{"formula": "BaZnPb", "sg": "P63/mmc, hexagonal", "xc": "r²SCAN", "plasmonic FOM (−Re ε/Im ε) at 633 nm": 0.27, "solar absorptance αs (opaque) [%]": 50, "T_lum (film thickness 10 nm) [%]": 39, "width of the photon-energy range with hyperbolic dispersion [eV]": 0.00, "average interband ε₂ between 800 and 2500 nm": 22}
{"formula": "NiGe14Si17", "sg": "Pm", "xc": "HSE06", "computed bandgap [eV]": 0.00}